| Formula | Symmetry | System | Theory | Result |
|---|---|---|---|---|
| YNiO<sub>2</sub> | P4/mmm, tetragonal | lattice parameters set to LaNiO<sub>2</sub> values | PBEsol | avg. NN distance r<sub>NN</sub> 2.097 Å; ⟨d⟩ from the Y site to its 8 NNs 2.566 Å |
| GdOH | R-3m, rhombohedral | lattice parameters set to AcOH values | PBEsol | avg. NN distance r<sub>NN</sub> 2.321 Å; ⟨d⟩ from the Gd site to its 8 NNs 2.566 Å |
| Sc<sub>6</sub>Ru<sub>4</sub>FeCo | P4/mmm, tetragonal | +3% strain along [100], no Poisson relaxation | PBEsol | avg. NN distance r<sub>NN</sub> 2.738 Å; minimum first-shell distance around Ru 2.718 Å; distance from Ru to its farthest first-shell neighbor 3.243 Å |
| Ti<sub>2</sub>Co<sub>5</sub>NiAl<sub>4</sub> | I4/mmm, tetragonal | +1.5% strain along [001], no Poisson relaxation | r2SCAN | avg. NN distance r<sub>NN</sub> 2.494 Å; minimum first-shell distance around Ti 2.493 Å; distance from Ti to its farthest first-shell neighbor 2.518 Å |
| A15 Nb<sub>3</sub>Au | - | +1.5% strain along [001], no Poisson relaxation | r2SCAN | avg. NN distance r<sub>NN</sub> 2.687 Å; minimum first-shell distance around Au 2.918 Å; distance from Au to its farthest first-shell neighbor 2.947 Å |
| Ti<sub>2</sub>MoS<sub>2</sub>Se<sub>4</sub> | P3m1, trigonal | lattice parameters set to Nb<sub>2</sub>MoS<sub>2</sub>Se<sub>4</sub> values | r²SCAN+rVV10 | avg. NN distance r<sub>NN</sub> 2.510 Å; ⟨d⟩ from the Ti site to its 6 NNs 2.538 Å |
| ordered Hf<sub>1.5</sub>Ti<sub>0.5</sub>O | C2/m, monoclinic | lattice parameters set to Hf<sub>3</sub>ZrO<sub>2</sub> values | r2SCAN | avg. NN distance r<sub>NN</sub> 2.250 Å; ⟨d⟩ from the Ti site to its 3 NNs 2.248 Å |
| Al<sub>5</sub>Te<sub>6</sub> | C2/m, monoclinic | lattice parameters set to In<sub>5</sub>Te<sub>6</sub> values | PBEsol | avg. NN distance r<sub>NN</sub> 2.851 Å; ⟨d⟩ from the Al site to its 6 NNs 2.989 Å |
| Rb<sub>3</sub>Nb<sub>2</sub>S<sub>11</sub> | C2/c, monoclinic | lattice parameters set to K<sub>3</sub>Nb<sub>2</sub>S<sub>11</sub> values | PBEsol | avg. NN distance r<sub>NN</sub> 2.340 Å; average first-shell bond length around the Rb site 3.491 Å |
| Li<sub>2</sub>MgGe | F-43m, cubic | lattice parameters set to Li<sub>2</sub>MgSi values | r2SCAN | avg. NN distance r<sub>NN</sub> 2.746 Å; ⟨d⟩ from the Ge site to its 8 NNs 2.746 Å |
| Hf6InBi | Pm-3 | on the lattice of Ti6InBi | r2SCAN | avg. NN distance r<sub>NN</sub> 2.683 Å; ⟨d⟩ from the Hf site to its 14 NNs 3.061 Å |
| BC8 Si | - | +3% strain along [110], no Poisson relaxation | r2SCAN | avg. NN distance r<sub>NN</sub> 2.327 Å; minimum first-shell distance around Si 2.323 Å; distance from Si to its farthest first-shell neighbor 2.446 Å |
| Ti3NiS6 | R-3 | +1.6% biaxial strain in the (0001) plane, other dimensions held | r2SCAN | avg. NN distance r<sub>NN</sub> 2.411 Å; minimum first-shell distance around S 2.400 Å; distance from S to its farthest first-shell neighbor 2.465 Å |
| BaSrRhPb | R3m, rhombohedral | lattice parameters set to BaSrRhGe values | r2SCAN | avg. NN distance r<sub>NN</sub> 2.931 Å; ⟨d⟩ from the Pb site to its 3 NNs 2.657 Å |
| ordered Ti<sub>0.75</sub>Hf<sub>0.25</sub>Mn | Fmmm, orthorhombic | lattice parameters set to Ti<sub>3</sub>TaMn<sub>4</sub> values | PBEsol | avg. NN distance r<sub>NN</sub> 2.546 Å; ⟨d⟩ from the Hf site to its 8 NNs 2.575 Å |
| InAl<sub>6</sub>P<sub>6</sub>Sb | R3m, rhombohedral | lattice parameters set to GaAl<sub>6</sub>P<sub>6</sub>Sb values | r2SCAN | avg. NN distance r<sub>NN</sub> 2.370 Å; ⟨d⟩ from the In site to its 4 NNs 2.483 Å |